Simulation summary

Compound  Space group  Case  Method  Energy relative to the unstrained cell [meV/atom]  Mean in-plane stress, positive in tension [GPa]
rutile SnO2  P42/mnm  ε_biax = +4.5% in the (001) plane  PET-OMat-S (machine-learned potential)  36.96  9.588